Simulation summary

| compound | space group | system | theory | remark | result |
|---|---|---|---|---|---|
| interstitial C near the interface of SiO₂ on the polar faces of 4H-SiC | - | depth 4.2 Å in 4H-SiC, interface 1, (0001) Si-face 4H-SiC against SiO₂, 1 C + 2 Si coordinated (charge +2), 1 C + 3 Si coordinated (charge -2) | HSE | one site in one model; a lower state of another sort isn't counted; its depth differs with its charge; this method missed its lab check | effective electron correlation energy, U_eff, of the defect in charge state 0 1.09 eV; effective electron correlation energy, U_eff, of the defect in charge state -1 0.58 eV |
| rhombohedral Sb₂Te₃ | R3̄m | Sb-site W (W_Sb) | r2SCAN+rVV10 | - | QTAIM charge of the W atom with the defect in the 0 charge state 0.86 e |
| Sb on Sn's site beside a vacancy of S in free-standing monolayer 1T-SnS2 | - | - | HSE | such values missed their lab check | E(+1/0) - E_VBM 1.89 eV; E_CBM - E(+1/0) 0.63 eV; ε(+1/0) − E_vac -5.55 eV; E(0/-1) - E_VBM 2.12 eV; E_CBM - E(0/-1) 0.40 eV; ε(0/-1) − E_vac -5.32 eV |
| bare C54-phase TiSi₂(001) | - | W atom (in F4W; bonded to 4 F, and to 2 Si of the surface) of reacted WF6 (split into F4W (on Si and Ti), F (on Si and Ti) and F (on Ti)), θ = 0.64 nm⁻² | r2SCAN+rVV10 | the thin slab distorts; the surface is metastable, as it has a lower form; other products may be lower | shortest W–F bond 1.88 Å; longest W–F bond 2.03 Å; closest W–Si contact distance to the surface 2.49 Å; d_max(W–Si_surf) 2.52 Å; height h above the top non-H atom of the adsorbate-free slab 1.9 Å |
| amorphous phase of In-Ga-Zn-O with 1:3:6 cation stoichiometry | - | O atom (bonded to 1 Ga and 3 Zn; 3.01 Å from the defect) at interstitial H (charge -1; as H on metal; nearest metals Zn at 1.6 Å, Zn at 1.7 Å, Ga at 2.3 Å, Zn at 2.8 Å and In at 3.1 Å) | LAK on r2SCAN geometries | such values missed their lab check; a learned potential made the glass; usually not the lowest form at this charge | ¹⁷O QCC (C_Q) 2.35 MHz |
| Nb | Im3̄m | jump of one solute W atom into a neighboring Nb vacancy, d = 2.86 Å, Δ(x, y, z) = (0.5, 0.5, 0.5) in fractional coordinates | r²SCAN | not checked against measurements | saddle-point energy relative to the initial state 1.16 eV |
| low quartz (SiO₂) | - | vacancy-Al pair (Vac_O–Al_Si), charge state +1 | r²SCAN | - | Bader partial charge q on one oxygen atom lying 2.3 Å from the defect center -1.60 e; Bader partial charge q on one silicon atom lying 2.3 Å from the defect center 3.21 e; Bader partial charge q on one oxygen atom lying 2.4 Å from the defect center -1.60 e; Bader partial charge q on one oxygen atom lying 2.5 Å from the defect center -1.61 e; Bader partial charge q on one oxygen atom lying 2.7 Å from the defect center -1.60 e; Bader partial charge q on one oxygen atom lying 3.0 Å from the defect center -1.62 e |
| 3C polytype of SiC (F-43m) with antimony substituting for 3.12% of the silicon at a dopant density of 1.5×10²¹ cm⁻³ | - | periodic dopants in charge state q = 0, undoped lattice parameters from r2SCAN, w/o SOC | LAK on r2SCAN geometries | the same calculation in HSE06 missed its lab check | calculated doping-induced band gap change between the host-like band edges -0.067 eV |